Computed values

| crystal | space group | observed | theory | remark | result |
|---|---|---|---|---|---|
| AsO4Ta | Pc | - | DFT-r2SCAN | - | V/N 12.9 Å³/atom |
| LaRuIrB2 | I-4m2 | - | DFT-r2SCAN | - | N_5d(EF) of La in states/(eV·La atom) 0.33; N_4f(EF) of La in states/(eV·La atom) 0.046; N_4d(EF) of Ru in states/(eV·Ru atom) 0.22; N_5d(EF) of Ir in states/(eV·Ir atom) 0.14; N_2p(EF) of B in states/(eV·B atom) 0.11 |
| Ga3Mg2Mo | Cmcm | - | DFT-r2SCAN | metallic, and in good metals electrons carry most of the heat | K/G 1.67; longitudinal acoustic velocity 5.57 km/s; speed of sound (transverse waves) 3.21 km/s; Debye velocity 3.57 km/s; Debye temperature TD 409 K; κL,min 0.99 W/m·K |
| Pt2Zn3In2 | P63/mmc | - | DFT-r2SCAN | - | number of electrons in occupied 5p states per In atom 2.3; centre of gravity of the occupied In 5p states with respect to the Fermi energy -3.57 eV |
| KO12P3Zn4 | Pccn | - | r2SCAN shifted to the HSE06 gap | - | RI (long-wavelength limit) 1.59; high-frequency dielectric constant ε∞ 2.54; index of refraction n for 589 nm light 1.61; long-wavelength Δn 0.013; birefringence Δn at 589 nm 0.014; Abbe no. 69 |
| B3H2Na3O7 | Pnma | - | DFT-r2SCAN | - | hole effective mass along the a axis 4.7 m_e; c-axis hole mass mh,c 14 m_e |
| Hf2Mg2Rh3 | R-3m | - | DFT-r2SCAN | - | reflection dip wavelength λ_dip 650 nm; reflectivity at the bottom of the spectral dip 49 % |
| PtSe2 (platinum diselenide) | Pbca | PtSe2 (P-3m1): density 9.53 g/cm³ | r2SCAN+rVV10 | - | modulus of rigidity (G) 19.5 GPa; Young's modulus E 51.0 GPa; ν 0.31; crystal density 8.53 g/cm^3; bulk modulus (K) 30.4 GPa; universal elastic anisotropy index 76 |
| MnP-type palladium monogermanide | Pnma | - | DFT-r2SCAN | - | average Pd Bader charge -0.36 e; average Ge Bader charge 0.36 e |
| IrMo2Ni6 | Fmmm | - | DFT-r2SCAN | - | shortest Ni–Ni bond length 2.45 Å; distance between the nearest molybdenum and nickel atoms 2.57 Å; distance between the nearest nickel and iridium atoms 2.59 Å |
| Ir4La3Mg4 | Immm | - | DFT-r2SCAN | - | reflectivity for light of wavelength 450 nm 55 %; reflectivity for light of wavelength 550 nm 58 %; reflectivity for light of wavelength 633 nm 60 %; reflectivity for light of wavelength 650 nm 60 % |
| CsGdH8N4 | Cc | - | DFT-r2SCAN | - | average QTAIM atomic volume of Cs 38.0 Å^3; average QTAIM atomic volume of Gd 15.9 Å^3; average QTAIM atomic volume of N 19.4 Å^3; average QTAIM atomic volume of H 5.4 Å^3 |
| FePtRhV | Pmmm | - | DFT-r2SCAN | - | bulk modulus 217 GPa |
| MnFeAs | P-62m | - | DFT-r2SCAN | - | interband contribution to ε2 at 0.5 eV 65; interband contribution to ε2 at 0.75 eV 49; interband contribution to ε2 at 1 eV 35; interband contribution to ε2 at 1.25 eV 26; interband contribution to ε2 at 1.5 eV 23; interband contribution to ε2 at 2 eV 17 |
| KAg2PuCl6 | R-3 | - | r2SCAN+rVV10 | - | plutonium site moment 4.71 μ_B |
| HfMgO6Tl2 | R3 | - | DFT-r2SCAN | - | in-plane (ab) hole effective mass 3.0 m_e; c-axis hole mass mh,c 4.8 m_e |